1. zinc-blende GaAs in F-43m, W on Ga's site, in its lowest form at each charge: HSE06 hybrid DFT change in charged-state formation energy at EF = VBM, q = -1, hydrostatic ΔV/V = -1.5% 18 meV, change in defect formation energy at -2% biaxial strain in the (001) plane, most favorable orientation, charge state -1, Fermi level at the VBM -63 meV
2. sapphire (aluminium oxide), complex formed by O-site C and O-site N, in its lowest form at each charge: HSE06 hybrid DFT (remark: the supercell may bias an open shell's anisotropy; not checked against measurements) change in defect formation energy at -1.5% volumetric strain under hydrostatic deformation, charge state 0 158 meV, change in defect formation energy at +1.5% volumetric strain under hydrostatic deformation, charge state 0 -160 meV, strain-induced shift in formation energy under -2% in-plane biaxial strain on (001), charge state q = 0 420 meV, strain-induced shift in formation energy under +2% in-plane biaxial strain on (001), charge state q = 0 -428 meV, formation enthalpy change of the defect in charge state 0 with uniaxial loading along [100] to -1% strain, preferred orientation 44 meV, formation enthalpy change of the defect in charge state 0 with uniaxial loading along [100] to +1% strain, preferred orientation -101 meV
3. wurtzite GaN in P63mc, Be on Ga's site next to P on N's site, in its lowest form at each charge: HSE06 hybrid DFT (remark: not checked against measurements) change in charged-state formation energy at EF = VBM, q = -1, hydrostatic ΔV/V = -1.5% 129 meV, change in charged-state formation energy at EF = VBM, q = -1, hydrostatic ΔV/V = +1.5% -130 meV, ΔE_form (-2% biaxial strain, (001) plane, q = -1, EF at VBM) 192 meV, ΔE_form (+2% biaxial strain, (001) plane, q = -1, EF at VBM) -347 meV, formation energy at -1% strain under [100] uniaxial stress relative to the unstrained crystal, charge state -1, energetically most favourable orientation, Fermi level at the valence band maximum -25 meV, formation energy at +1% strain under [100] uniaxial stress relative to the unstrained crystal, charge state -1, energetically most favourable orientation, Fermi level at the valence band maximum -82 meV
4. 3C-silicon carbide, Si-site Pt, in its lowest form at each charge: HSE06 hybrid DFT (remark: not checked against measurements) change in charged-state formation energy at EF = VBM, q = +1, hydrostatic ΔV/V = -1.5% 130 meV, change in charged-state formation energy at EF = VBM, q = +1, hydrostatic ΔV/V = +1.5% -124 meV, change in defect formation energy at -2% biaxial strain in the (001) plane, most favorable orientation, charge state +1, Fermi level at the VBM 158 meV, change in defect formation energy at +2% biaxial strain in the (001) plane, most favorable orientation, charge state +1, Fermi level at the VBM -144 meV, formation energy at -1% strain under [110] uniaxial stress relative to the unstrained crystal, charge state +1, energetically most favourable orientation, Fermi level at the valence band maximum 89 meV, formation energy at +1% strain under [110] uniaxial stress relative to the unstrained crystal, charge state +1, energetically most favourable orientation, Fermi level at the valence band maximum -62 meV
5. w-aluminum nitride, complex formed by Al-site Ti and Al-site Zr, in its lowest form at each charge: HSE06 hybrid DFT (remark: not checked against measurements) change in charged-state formation energy at EF = VBM, q = +1, hydrostatic ΔV/V = -1.5% 250 meV, change in charged-state formation energy at EF = VBM, q = +1, hydrostatic ΔV/V = +1.5% -242 meV, ΔE_form (-2% biaxial strain, (001) plane, q = +1, EF at VBM) 564 meV, ΔE_form (+2% biaxial strain, (001) plane, q = +1, EF at VBM) -582 meV, formation energy at -1% strain under [100] uniaxial stress relative to the unstrained crystal, charge state +1, energetically most favourable orientation, Fermi level at the valence band maximum 88 meV, formation energy at +1% strain under [100] uniaxial stress relative to the unstrained crystal, charge state +1, energetically most favourable orientation, Fermi level at the valence band maximum -117 meV
6. monoclinic HfO2 in P21/c, Mg on Hf's site next to Ti on Hf's site, in its lowest form at each charge: HSE06 hybrid DFT (remark: the pair may not be bound; the supercell may bias an open shell's anisotropy; not checked against measurements) change in charged-state formation energy at EF = VBM, q = -3, hydrostatic ΔV/V = -1.5% 57 meV, change in charged-state formation energy at EF = VBM, q = -3, hydrostatic ΔV/V = +1.5% -16 meV, ΔE_form (-2% biaxial strain, (001) plane, q = -3, EF at VBM) 184 meV, ΔE_form (+2% biaxial strain, (001) plane, q = -3, EF at VBM) -134 meV, strain-induced shift in formation energy for charge state q = -3 with EF at the valence band maximum, uniaxial stress along [100], ε = -1% 122 meV, strain-induced shift in formation energy for charge state q = -3 with EF at the valence band maximum, uniaxial stress along [100], ε = +1% -120 meV
7. orthorhombic Si₂N₂O (disilicon dinitride oxide) in Cmc2₁, No. 36, complex formed by Si-site Al and a H interstitial defect, in its lowest form at each charge: HSE06 hybrid DFT (remark: the pair may not be bound; not checked against measurements) change in charged-state formation energy at EF = VBM, q = -2, hydrostatic ΔV/V = -1.5% 162 meV, change in charged-state formation energy at EF = VBM, q = -2, hydrostatic ΔV/V = +1.5% -165 meV, ΔE_form (-2% biaxial strain, (001) plane, q = -2, EF at VBM) 296 meV, strain-induced shift in formation energy for charge state q = -2 with EF at the valence band maximum, uniaxial stress along [100], ε = -1% 97 meV, strain-induced shift in formation energy for charge state q = -2 with EF at the valence band maximum, uniaxial stress along [100], ε = +1% -104 meV
8. cuprite (dicopper oxide), complex formed by Cu-site Mg and Cu-site Na, in its lowest form at each charge: HSE06 hybrid DFT (remark: not checked against measurements) change in charged-state formation energy at EF = VBM, q = +1, hydrostatic ΔV/V = -1.5% -136 meV, change in charged-state formation energy at EF = VBM, q = +1, hydrostatic ΔV/V = +1.5% 109 meV, change in defect formation energy at -2% biaxial strain in the (001) plane, most favorable orientation, charge state +1, Fermi level at the VBM -122 meV, change in defect formation energy at +2% biaxial strain in the (001) plane, most favorable orientation, charge state +1, Fermi level at the VBM 84 meV, formation energy at -1% strain under [110] uniaxial stress relative to the unstrained crystal, charge state +1, energetically most favourable orientation, Fermi level at the valence band maximum -24 meV, formation energy at +1% strain under [110] uniaxial stress relative to the unstrained crystal, charge state +1, energetically most favourable orientation, Fermi level at the valence band maximum 11 meV
9. diamond cubic Si in Fd-3m, Te on Si's site next to interstitial H, in its lowest form at each charge: HSE06 hybrid DFT change in charged-state formation energy at EF = VBM, q = +1, hydrostatic ΔV/V = -1.5% 146 meV, change in charged-state formation energy at EF = VBM, q = +1, hydrostatic ΔV/V = +1.5% -144 meV, change in defect formation energy at -2% biaxial strain in the (001) plane, most favorable orientation, charge state +1, Fermi level at the VBM 331 meV, change in defect formation energy at +2% biaxial strain in the (001) plane, most favorable orientation, charge state +1, Fermi level at the VBM -81 meV, formation energy at -1% strain under [110] uniaxial stress relative to the unstrained crystal, charge state +1, energetically most favourable orientation, Fermi level at the valence band maximum 118 meV, formation energy at +1% strain under [110] uniaxial stress relative to the unstrained crystal, charge state +1, energetically most favourable orientation, Fermi level at the valence band maximum -31 meV
10. alpha-quartz SiO2 in P3221, Al on Si's site next to interstitial Cu, in its lowest form at each charge: HSE06 hybrid DFT (remark: not checked against measurements) change in defect formation energy at -1.5% volumetric strain under hydrostatic deformation, charge state 0 66 meV, change in defect formation energy at +1.5% volumetric strain under hydrostatic deformation, charge state 0 -62 meV, strain-induced shift in formation energy under -2% in-plane biaxial strain on (001), charge state q = 0 197 meV, strain-induced shift in formation energy under +2% in-plane biaxial strain on (001), charge state q = 0 -176 meV, formation enthalpy change of the defect in charge state 0 with uniaxial loading along [100] to -1% strain, preferred orientation 30 meV, formation enthalpy change of the defect in charge state 0 with uniaxial loading along [100] to +1% strain, preferred orientation -57 meV
11. hexagonal lanthanum(III) oxide, complex formed by O-site F and La-site Ge, in its lowest form at each charge: HSE06 hybrid DFT (remark: not checked against measurements) change in defect formation energy at -1.5% volumetric strain under hydrostatic deformation, charge state 0 50 meV, change in defect formation energy at +1.5% volumetric strain under hydrostatic deformation, charge state 0 -67 meV, strain-induced shift in formation energy under -2% in-plane biaxial strain on (001), charge state q = 0 -95 meV, strain-induced shift in formation energy under +2% in-plane biaxial strain on (001), charge state q = 0 -44 meV, formation enthalpy change of the defect in charge state 0 with uniaxial loading along [100] to -1% strain, preferred orientation -20 meV, formation enthalpy change of the defect in charge state 0 with uniaxial loading along [100] to +1% strain, preferred orientation -16 meV
12. diamond-cubic germanium, Ga–vacancy pair, in its lowest form at each charge: HSE06 hybrid DFT change in defect formation energy at -1.5% volumetric strain under hydrostatic deformation, charge state 0 -89 meV, change in defect formation energy at +1.5% volumetric strain under hydrostatic deformation, charge state 0 64 meV, ΔEf at -2% biaxial strain in the (001) plane, lowest-energy defect orientation, q = 0 -338 meV, ΔEf at +2% biaxial strain in the (001) plane, lowest-energy defect orientation, q = 0 1 meV, formation enthalpy change of the defect in charge state 0 with uniaxial loading along [110] to -1% strain, preferred orientation -105 meV, formation enthalpy change of the defect in charge state 0 with uniaxial loading along [110] to +1% strain, preferred orientation -9 meV
13. monoclinic ZrO2 in P21/c, C on O's site next to Ge on Zr's site, in its lowest form at each charge: HSE06 hybrid DFT (remark: not checked against measurements) change in charged-state formation energy at EF = VBM, q = +4, hydrostatic ΔV/V = -1.5% 106 meV, change in charged-state formation energy at EF = VBM, q = +4, hydrostatic ΔV/V = +1.5% -198 meV, ΔE_form (-2% biaxial strain, (001) plane, q = +4, EF at VBM) -130 meV, ΔE_form (+2% biaxial strain, (001) plane, q = +4, EF at VBM) -224 meV, strain-induced shift in formation energy for charge state q = +4 with EF at the valence band maximum, uniaxial stress along [100], ε = -1% -31 meV, strain-induced shift in formation energy for charge state q = +4 with EF at the valence band maximum, uniaxial stress along [100], ε = +1% 0 meV